Calculated properties

Within rev-vdW-DF2 with spin-orbit coupling, a bilayer of GaSe-type Ga2SSe (Se-Ga-Ga-S from the bottom) on GaS in AbbA BaaB stacking (stacking listed bottom to top, anions in uppercase, layers strained to a common in-plane lattice constant) (remark: not checked against measurements) is found to have an energy of the valence band top at the Gamma point measured from the vacuum level above of -6.167 eV, a proportion of the valence-band-edge state localised in layer 1 from the bottom of 0.00 %, a proportion of the valence-band-edge state localised in layer 2 from the bottom of 100 %, a conduction band minimum at Γ relative to the top vacuum level of -4.457 eV, a layer-projected weight of the conduction band minimum (CBM) on layer 1 from the bottom of 84 % and a layer-projected weight of the conduction band minimum (CBM) on layer 2 from the bottom of 16 %.

The C-N pair (interstitial C and interstitial N) in Ru [P63/mmc] (96-site supercell, 3.53 Å apart, sharing 1 host neighbour, C beside 6 Ru, N beside 6 Ru) was studied in PBEsol on rescaled r²SCAN geometries (remark: not checked against measurements), where its binding energy of the complex (positive if association is favoured) equals -0.101 eV.

Within ωB97X-D3(BJ), the product complex of the gas-phase ligand exchange InF3 + SiCl(CH3)3 → InClF2 + SiF(CH3)3 (singlet) is found to have a separation of the silicon and fluorine atoms between which the reaction forms a bond of 1.69 angstrom and a Mayer bond index of the Si-F bond that the reaction creates of 0.77.

Within DFT-r2SCAN, Mg on In's site next to interstitial H in zinc-blende InP [F-43m] (charge 0, C3v symmetry, local vibrational mode: the 6th highest of 8, 2-fold degenerate, in a phonon gap) (remark: the cell may be too small) is found to have a fractional contribution to the mode kinetic energy from a P neighbour 1.41 Å away from the H of the defect of 0.40, a fraction of the mode's kinetic energy localized on the defect's H atom of 0.27, a mode KE fraction on one nearby In of 0.04, a greater of the fractional contributions to the mode kinetic energy from the 2 P neighbours 2.46 Å away from the Mg of the defect of 0.03 and a mode KE fraction on one P at 2.46 Å from defect Mg (lower of 2 values) of 0.02.

Within DFT-HSE06, In on Si's site next to Pt on Si's site in diamond cubic Si [Fd-3m] (net spin 0 μB at charge +1 and 1 μB at charge 0) (remark: such values missed their lab check) is found to have an E(q = +1, Req of q = 0) − E(q = +1, Req of q = +1) of 0.14 eV, a Huang–Rhys factor in charge state +1, starting from the geometry of charge state 0 of 12, a ħω_eff, charge state q = +1, along the +1/0 configuration coordinate of 11 meV, an E(q = 0, Req of q = +1) − E(q = 0, Req of q = 0) of 0.15 eV, a Huang–Rhys factor in charge state 0, starting from the geometry of charge state +1 of 14 and a ħω_eff, charge state q = 0, along the +1/0 configuration coordinate of 11 meV.

Within PBE0-D3(BJ)/SMD//B3LYP-D4, cleavage of the GeH-Ge back bond (the Ge-Ge bond) by aqueous HF₂⁻ at a corner of a ten-atom Ge cluster capped with H, representing a Ge(111) face (direct mechanism with no adduct intermediate, 3 additional explicit waters, etchant concentration 1 mol/L) (remark: this method missed its lab check; the change with temperature is unreliable; rough, as its top isn't a saddle; ωB97M-V's barriers for Ge and SiGe are far above those from measured etch rates) is found to have a log10 of the pseudo-first-order Eyring rate constant per bond in s⁻¹ at 80 °C and 1 mol/L etchant of -12.4.

Within PBEsol on r²SCAN+rVV10 geometries, TiO₂ in the rutile structure with Pb on 1 of the Ti sites and F on 2 of the O sites in 16 formula units (stress-free C2 cell, most stable atomic arrangement found, axes from the ideal rutile unit cell (a ≤ b)) (remark: not checked against measurements; the rutile cell can't hold a distortion that may lower it) is found to have an average Born effective charge of Ti along the a axis of 5.88 e, a mean Ti BEC along b of 5.88 e, a mean Born effective charge Z*cc of Ti of 7.17 e, an average Born effective charge of Pb along the a axis of 3.33 e, a mean Pb BEC along b of 3.33 e and a mean Born effective charge Z*cc of Pb of 4.38 e.

Within CCSD(T)//ωB97X-D3(BJ), the gas-phase dissociative ionization e⁻ + GeH3(OSiMe3) → GeH3 + OSiMe3⁺ (rearranged) + 2 e⁻ (remark: not checked against measurements) is found to have a thermochemical threshold Eth(0 K) of 10.54 eV.

the polar Pca2₁ phase of HfO₂ with 6.25 cat.% La and compensating vacancies on 1.56% of O sites, the La filling adjacent cation planes perpendicular to b in turn (zero stress, Hf₃₀La₂O₆₃ supercell, homogeneous switching with the polar and spacer layers exchanging roles) was studied in DFT-PBEsol (remark: the same calculation in r2SCAN+rVV10 missed its lab check; another path to the same state is lower; real films switch at far lower fields), where its homogeneous-switching coercive field from the path's steepest slope, forward equals 17.0 MV/cm and its intrinsic coercive field for backward switching, from the steepest slope of the energy path equals 13.8 MV/cm.

Within r²SCAN on HSE06 geometries, Ti on Hf's site next to Zr on Hf's site in monoclinic HfO2 [P21/c] (charge +1, spin 1/2, about C1 symmetry, nucleus: O with 3 Hf at 2.03 to 2.19 Å, 2.76 Å from the atom with the most spin) (remark: the sign means little, as η is near 1) is found to have an eQV_zz/h at the ¹⁷O nucleus of -1.42 MHz.

Within PBE0-D3(BJ)//ωB97X-D3(BJ), the ligand swap between CpMo(CO)2(C3H5) and BCl₃ in the gas phase, forming CpMo(CO)2Cl + BCl₂CH₂CHCH₂ (remark: not checked against measurements) is found to have a singlet TS enthalpy at 298 K with respect to the isolated reactants (step 1 of 2) of 51.1 kJ/mol.

An ordered monolayer of the sulfonic acid C8H18O3S (R-SO3H → RSO3* + ½ H2, R = octyl) on bare NiAl(110) (4.33 molecules per nm², 1 per cell) was studied in rev-vdW-DF2, where its total number of gauche linkages in the tails equals 0 per cell, its average number of bonds between adsorbate and surface, Nb equals 2 per molecule and its average adsorbate–substrate bond length d(O–Al) equals 1.92 angstrom.

Within r²SCAN-D4//rev-vdW-DF2, solid Zn2(C6H12NS2)4 (C6H12NS2 has SMILES CCN(C(=S)[S-])C(C)C) (2 formula units per primitive cell of the P21/c molecular crystal) (remark: the same calculation in rev-vdW-DF2 missed its lab check on differences between like compounds; melting and decomposition are ignored; this method overstates metal-organics' vapor pressures, on average over tenfold) is found to have a log10 vapour pressure (Pa) at 200 °C of 2.5, a log10 vapour pressure (Pa) at 250 °C of 4.0 and a log10 vapour pressure (Pa) at 300 °C of 5.3.

An O atom (bonded to 1 In, 1 Ga and 2 Zn; 3.26 Å from the defect) at an O vacancy with one H 2.6 Å away (charge -1; as H on metal; the missing O was bonded to 3 In and 1 Zn; the metals nearest to the vacant site are In at 1.8 Å, Zn at 2.3 Å, In at 2.3 Å, In at 2.6 Å and Zn at 2.8 Å) in non-crystalline In–Ga–Zn oxide with [In]:[Ga]:[Zn] = 2:1:3 was studied in DFT-r2SCAN (remark: not checked against measurements; a learned potential made the glass; it may ionize in a larger cell; metals trap two of the electrons, and in HSE06 such forms are almost never as stable as charge +1; without the cell's charged background, about 0.2 eV higher per unit of positive charge; with the core hole its sign may differ), where its initial-state oxygen 1s core-electron binding energy minus its mean value in the film without defects equals -0.12 eV and its initial-state contribution to the O 1s binding energy shift, referenced to the same atom with no defect present equals 0.14 eV.

Within ωB97M-V/SMD//B3LYP-D4, the aqueous cleavage of the Ge-O bond of Ge(OH)3-OSiH3 (a cluster model of SiGe's oxide) by H3PO4 (4 further explicit waters, etchant at 1 mol/L, associative path) (remark: this method missed its lab check) is found to have a largest free energy barrier at 25 °C measured from the reactants or any preceding minimum of 49.3 kJ/mol, a log10 of the pseudo-first-order Eyring rate constant per bond in s⁻¹ at 25 °C and 1 mol/L etchant of 4.2 and a decimal logarithm of the second-order Eyring rate coefficient per bond in dm³ mol⁻¹ s⁻¹ at 25 °C and infinite dilution of 4.2.

Within TASK on r²SCAN geometries, GaAlAs2 (P-4m2) with Mg on 12.5% of the Al sites (1.4×10²¹ cm⁻³) (ordered alloy, periodic array of neutral dopants, at the undoped r2SCAN lattice, no spin-orbit coupling) (remark: the same calculation in HSE06 missed its lab check) is found to have a calculated shift in band-gap energy when the undoped host is given as many holes, balanced by a uniform negative background charge of 0.029 eV, an optical mass of the pristine host at the same hole density with compensating jellium of 0.507 m_0 and an unscreened plasma energy of the undoped host at the same hole concentration with a jellium background of 1.93 eV.

antipolar orthorhombic (Pbca) ZrO₂ co-doped with 6.25 cat.% La and 6.25 cat.% Nb (εxx = εyy = +2% referred to the polar phase's (001) plane, this phase's own lowest-energy orientation, one SQS realization, Zr₂₈La₂Nb₂O₆₄) was studied in DFT-r2SCAN (remark: not checked against measurements), where its energy referenced to the polar Pca21 film equals -2.3 meV per formula unit.

An O atom (bonded to 1 In and 2 Ga; 3.91 Å from the defect) at interstitial H (charge -1; as a hydroxyl; nearest metals Ga at 2.5 Å, Ga at 2.6 Å, In at 2.6 Å, Ga at 2.8 Å and In at 2.8 Å) in amorphous oxide of In and Ga in the atomic ratio 1:2 was studied in LAK on r²SCAN geometries (remark: such values missed their lab check; a learned potential made the glass; metals trap two of the electrons, and in HSE06 such forms are almost never as stable as charge +1; includes a lasting rearrangement of the glass), where its ¹⁷O C_Q equals 4.33 MHz.

Within r²SCAN ΔSCF, Al on Ga's site next to In on Ga's site in β-Ga2O3 [C2/m] (charge 0, on the Ga site with 6 O at 1.94 to 2.07 Å, atom: Al with 6 O at 1.86 to 2.00 Å, part of the defect) (remark: such values missed their lab check, which had only other elements) is found to have an Al 2p BE shift referenced to the aluminum-on-gallium defect with charge 0 of -0.05 eV, an initial-state contribution to the Al 2p core-level shift relative to substitutional Al on the Ga site in charge state 0 of -0.05 eV and a final-state relaxation contribution to the Al 2p BE shift (reference: Al on the Ga sublattice at charge 0) of 0.00 eV.

the gas-phase ion-pair formation e⁻ + Al(CH2Ph)Cl2 → AlCl2⁻ + CH2Ph⁺ + e⁻ was studied in CCSD(T)//ωB97X-D3(BJ) (remark: not checked against measurements), where its thermochemical threshold Eth(0 K) equals 7.92 eV.

the surface step Al(CH₃)F₂* → AlF₂* + CH₃* on Al-terminated ZrAl₃(110) with the D0₂₃ structure was studied in rev-vdW-DF2 (remark: this method puts whole depositions too far uphill), where its ΔE_rxn (species adsorbed separately) equals 0.50 eV.

Pd on Al's site in YAl3N4 [Cm] (an ordered alloy, on the 2a site with 4 N neighbours at a mean 1.95 Å) was studied in DD-RSH-CAM (remark: a further charge may be stable), where its most positive stable charge equals 3 e and its lower end of the stable charge-state range equals -3 e.

A Co atom (in C11H10Co2O5; bonded to 4 C, and to 4 Co of the surface) of the adsorbed product of the step CCTBA → CO* + C11H10Co2O5* (CCTBA dissociates at its Co-C bond) on pristine cobalt (0001) substrate (adsorbate coverage of 1.19 per nm²) was studied in r²SCAN ΔSCF on r²SCAN+rVV10 geometries (remark: its lab check passed, but had no case like this; its calibration, in a metal, may not carry over; the product may have lower forms; about the mean of a spin-split line; less sure for a transition metal in a compound), where its binding energy of the Co 2p3/2 photoemission line (zero at the Fermi level, calibrated using one measured line) equals 778.98 eV.

An N atom (in C3H10NOSn; bonded to 2 C and Sn, and to Zn of the surface) of the adsorbed product of the step O-SnMe(NMe2)2* + H2O → O-SnMe(NMe2)(OH)* + HNMe2 (earlier: SnMe(NMe2)3 binds at O-H and loses NMe2 as HNMe2) on hydroxylated wurtzite ZnO(0001) surface with 5.6 OH per nm² in bridge sites (adsorbate coverage of 0.92 per nm²) was studied in PBEsol ΔSCF on r²SCAN+rVV10 geometries (remark: not checked against measurements; the slab has an unscreened polarization field; the product may have lower forms), where its core-level N 1s binding-energy shift (relative to N bonded to 2 C and Sn in gaseous SnMe(NMe2)3) equals -1.46 eV.